DFT results

BaPbBi2 in Cmcm by r2SCAN → density 8.604 g/cm³, mean distance to the nearest neighbour 3.294 Å, lattice constant a 5.001 Å, lattice constant b 12.86 Å, lattice constant c 9.153 Å, mean distance from the Pb site to its 9 nearest neighbours 3.510 Å
tantalum niobium carbide TaNb4C5 in R-3m, No. 166, under 6 GPa by rev-vdW-DF2 → computed band gap 0.00 eV
HgAt in Fm-3m, No. 225 by PBEsol → computed band gap 0.00 eV
intermetallic BaMg2Au2 in I4/mmm, No. 139, +1.5% [001] uniaxial strain by SCAN → density of states within about 0.2 eV of the Fermi level 0.424 states/eV per atom, energy relative to the unstrained cell 0.648 meV/atom, uniaxial stress, positive in tension 0.616 GPa
Mn3Pd in P-4m2 by BEEF-vdW → density of states within about 0.4 eV of the Fermi level 1.043 states/eV per atom, largest spin moment on one atom 3.119 μB
tantalum cobalt aluminum arsenide Ta2Co2AlAs in Pmn2_1, No. 31 by r2SCAN → volume 15.3 Å³/atom
intermetallic Zr6FeBi2 in P-62m, No. 189 by rev-vdW-DF2 (remark: doubtful: it includes the strain energy of another functional's geometry) → energy of formation -0.36 eV/atom
CaInNO in Pca2_1, No. 29 by SevenNet-l3i5 (machine-learned potential) (remark: without LO-TO splitting) → top optical phonon 546 cm-1
Li2SiO3 in Cmc21 by r2SCAN → computed smallest direct gap 6.341 eV
RbBaP in F-43m by BLYP (remark: without LO-TO splitting) → top optical phonon 151 cm-1
cesium zinc hydride CsZnH3 in Pm-3m, No. 221 by r2SCAN → density of states within about 0.2 eV of the Fermi level 0.069 states/eV per atom
intermetallic SrCoZnGa2 in P4/mmm, No. 123 by LDA → reflectance at 589 nm 50.96 %, refractive index at 589 nm 4.098, extinction coefficient at 589 nm 2.727, refractive index at 193 nm 1.074, extinction coefficient at 193 nm 1.961
Mg2TeO5 in Cmcm, No. 63 by PET-OMat-S (machine-learned potential) (remark: without LO-TO splitting) → top optical phonon 800 cm-1
tin mercury sulfide SnHgS2 in P3m1, No. 156, under 2 GPa by LDA → computed band gap 0.40 eV
intermetallic SrIn in Cmcm, No. 63 by HSE06 → energy of formation -0.47 eV/atom
intermetallic Ta5Fe4Co in P4/mmm, No. 123 by PBEsol → density of states within about 0.2 eV of the Fermi level 0.832 states/eV per atom, spin polarisation near the Fermi level 47.52 %, largest spin moment on one atom 1.165 μB